Simulation summary

OH-terminated amorphous HfO2 (6.7 OH nm⁻²), reaction [C7H7N]H* + Hf(NMe2)4 → [C7H7N]Hf(NMe2)3* + HNMe2 (Hf(NMe2)4 = tetrakis(dimethylamido)hafnium) at a full inhibitor layer of p-toluidine (bound by toluidine + OH* → C7H8N* + H2O; 4.2 per nm²), 1.19 nm² cell
functional: rev-vdW-DF2//r2SCAN+rVV10
remark: not checked against measurements; from a constrained structure, not a true saddle; one patch of a glass that a learned potential made
transition-state energy relative to the separated reactants: 4.14 eV
activation barrier from the adsorbed state: 4.73 eV

bare W(110), reaction MoOCl4 → MoOCl3* + Cl* at a full inhibitor layer of aniline (bound by aniline → C6H6N* + ½ H2; 2.7 per nm²), less one molecule per cell,, 1.48 nm² cell
functional: r2SCAN+rVV10
remark: not checked against measurements; from a constrained structure, not a true saddle
transition-state energy relative to the separated reactants: -5.71 eV
activation barrier from the adsorbed state: 0.57 eV

bare copper(111), reaction [C2H3O2]* + HfCp2Me2 → Me* + [C2H3O2]Hf(C5H5)2Me* (HfCp2Me2 = bis(cyclopentadienyl)dimethylhafnium) at a full inhibitor layer of acetic acid (bound by AcOH → C2H3O2* + ½ H2; 6.7 per nm²), less one molecule per cell,, 1.48 nm² cell
functional: optB88-vdW//r2SCAN+rVV10
remark: not checked against measurements; from a constrained structure, not a true saddle
transition-state energy relative to the separated reactants: -0.03 eV
activation barrier from the adsorbed state: 0.71 eV

amorphous SiO2 with 4.1 OH per nm², reaction O-H* + HfCl4 → O-HfCl3* + HCl at a full inhibitor layer of phenol (bound by phenol + OH* → C6H5O* + H2O; 4.1 per nm²), less one molecule per cell,, 1.45 nm² cell
functional: rev-vdW-DF2//r2SCAN+rVV10
remark: not checked against measurements; one patch of a glass that a learned potential made; the slab has a lower form
transition-state energy relative to the separated reactants: 0.90 eV
activation barrier from the adsorbed state: 1.42 eV
transition-state energy difference between the inhibited and uninhibited surfaces (inhibited − uninhibited, each at its best site): 1.36 eV
final-state energy with products adsorbed, relative to reactants at infinite separation: 0.37 eV
ΔEr for non-interacting reactants going to non-interacting products: 0.31 eV

bare Ru(0001), reaction RuO4 → RuO3* + O* at a full inhibitor layer of acetic acid (bound by AcOH → C2H3O2* + ½ H2; 7.6 per nm²), 1.57 nm² cell
functional: optB88-vdW//r2SCAN+rVV10
remark: not checked against measurements; from a constrained structure, not a true saddle; the inhibitors move aside, over an unknown barrier; the top may be a constrained point on the way into the layer
transition-state energy relative to the separated reactants: 0.10 eV
transition-state energy difference between the inhibited and uninhibited surfaces (inhibited − uninhibited, each at its best site): 4.66 eV

clean TiN(100) surface, reaction [C3H7O]* + Ru(tmm)(CO)3 → [C3H7O]Ru(tmm)(CO)2* + CO (Ru(tmm)(CO)3 = tricarbonyl(trimethylenemethane)ruthenium) at a full inhibitor layer of isopropanol (bound by iPrOH → C3H7O* + ½ H2; 5.0 per nm²), 1.78 nm² cell
functional: rev-vdW-DF2//r2SCAN+rVV10
remark: not checked against measurements; from a constrained structure, not a true saddle
transition-state energy relative to the separated reactants: 5.85 eV

(0001) facet of hexagonal La2O3 bearing 10.0 hydroxyl (OH) groups per square nanometer, reaction O-H* + Hf(NMe2)4 → O-Hf(NMe2)3* + HNMe2 (Hf(NMe2)4 = tetrakis(dimethylamido)hafnium) at a full inhibitor layer of butanethiol (bound by BuSH + OH* → C4H9S* + H2O; 5.8 per nm²), less one molecule per cell,, 1.20 nm² cell
functional: ωB97M-V//r2SCAN+rVV10
remark: not checked against measurements; from a constrained structure, not a true saddle; the slab has a lower form; the surface has many forms, and lower ones may exist
transition-state energy relative to the separated reactants: 4.12 eV
activation barrier from the adsorbed state: 5.01 eV
transition-state energy difference between the inhibited and uninhibited surfaces (inhibited − uninhibited, each at its best site): 5.77 eV

adsorbate-free (010) face of NiSi (Miller indices referred to the Pnma cell with b shortest), reaction Ru(EtCp)2 → Ru(EtCp)* + EtCp* (Ru(EtCp)2 = bis(ethylcyclopentadienyl)ruthenium) at a full inhibitor layer of butanethiol (bound by BuSH → C4H9S* + H*; 4.4 per nm²), less one molecule per cell,, 1.13 nm² cell
functional: optB88-vdW//r2SCAN+rVV10
remark: not checked against measurements; from a constrained structure, not a true saddle; the reference layer relaxed to a lower form; the slab has a lower form
transition-state energy relative to the separated reactants: 3.53 eV
activation barrier from the adsorbed state: 4.38 eV
transition-state energy difference between the inhibited and uninhibited surfaces (inhibited − uninhibited, each at its best site): 5.14 eV

model native oxide of Mo: a-MoO3, 4.1 OH nm⁻², reaction [C5H4N]H* + MoO2Cl2 → [C5H4N]MoO2Cl* + HCl at a full inhibitor layer of pyridine (bound by pyridine → C5H4N* + H*; 2.0 per nm²), 1.46 nm² cell
functional: r2SCAN+rVV10
remark: not checked against measurements; from a constrained structure, not a true saddle; one patch of a glass that a learned potential made
transition-state energy relative to the separated reactants: -0.36 eV

Si0.5Ge0.5(100)-(2×1) slab with one H adsorbed on each atom of the surface dimers, reaction Ge-H* + RuO4 → Ge-(RuO4·H)*, 1.22 nm² cell
functional: optB88-vdW//r2SCAN+rVV10
remark: r2SCAN+rVV10 missed its lab check on barriers; one random arrangement of the alloy
transition-state energy relative to the separated reactants: -0.44 eV

OH/H-terminated Si(100)-(2×1) (one of each per dimer, all OH on the same side of the dimer row), reaction O-H* + MoCl5 → O-MoCl4* + HCl, 1.18 nm² cell
functional: HSE06-D3(BJ)//r2SCAN+rVV10 with a ωB97M-V cluster correction
remark: r2SCAN+rVV10 missed its lab check on barriers; other bonds change too
transition-state energy relative to the separated reactants: -1.09 eV

bare Si-Co-Si-terminated CoSi2(111) surface, reaction RuO4 → RuO3* + O* (with further changes of bonds), 1.10 nm² cell
functional: RPBE//r2SCAN+rVV10
remark: r2SCAN+rVV10 missed its lab check on barriers; a higher saddle may lie on the way; a structure isn't fully relaxed; other bonds change too
transition-state energy relative to the separated reactants: -4.23 eV
largest Ea from a path minimum: 0.34 eV

OH-terminated amorphous Al2O3 (7.2 OH nm⁻²), reaction O-[C10H23Si]* + MoO2Cl2 → O-MoOCl2(O[C10H23Si])* at a full inhibitor layer of (dimethylamino)dimethyl(octyl)silane (bound by SiMe2(nOct)(NMe2) + H* → SiC10H23* + C2H7N; 2.7 per nm²), 1.11 nm² cell
functional: r2SCAN+rVV10
remark: not checked against measurements; an unconfirmed saddle; one patch of a glass that a learned potential made; the slab has a lower form
transition-state energy relative to the separated reactants: 0.65 eV
activation barrier from the adsorbed state: 1.28 eV

bare Pt(111), reaction [C4H7O]* + Hf(NMe2)4 → NMe2* + [C4H7O]Hf(NMe2)3* (Hf(NMe2)4 = tetrakis(dimethylamido)hafnium) at a full inhibitor layer of butanal (bound by butanal → C4H7O* + ½ H2; 5.4 per nm²), 1.67 nm² cell
functional: optB88-vdW//r2SCAN+rVV10
remark: not checked against measurements; a structure isn't fully relaxed; from a constrained structure, not a true saddle; the reference layer relaxed to a lower form
transition-state energy relative to the separated reactants: 2.53 eV
activation barrier from the adsorbed state: 3.34 eV

amorphous Si3N4 with 4.3 NH2 and 4.3 NH per nm², carrying the product of N-H* + MoCp2H2 → N-MoH2(C5H5)* + CpH, reaction MoH2(C5H5)* + H2 → MoH3(C5H5)* + H* (with that H on an atom that held the fragment), 1.16 nm² cell
functional: HSE06-D3(BJ)//r2SCAN+rVV10
remark: not checked against measurements; its edge-sharing tetrahedra may be unusually reactive; one patch of a glass that a learned potential made; the slab has a lower form
transition-state energy relative to the separated reactants: 0.52 eV
final-state energy with products adsorbed, relative to reactants at infinite separation: -0.16 eV

(0001) surface of wurtzite CoO bearing 5.7 bridging OH groups per square nanometre, representing cobalt native oxide, reaction C2H5O* + H2 → EtOH + H* at a full inhibitor layer of ethanol (bound by EtOH + OH* → C2H5O* + H2O; 5.7 per nm²), 1.40 nm² cell
functional: HSE06-D3(BJ)//r2SCAN+rVV10
remark: r2SCAN+rVV10 missed its lab check on layers' densities and losses; the reference surface relaxed to a lower form
transition-state energy relative to the separated reactants: 0.58 eV
final-state energy with products adsorbed, relative to reactants at infinite separation: 0.32 eV
ΔEr for non-interacting reactants going to non-interacting products: 1.19 eV
reaction energy including product desorption, relative to the separated reactants, with the surface annealed: 1.06 eV
energy of desorption of the volatile product: 0.88 eV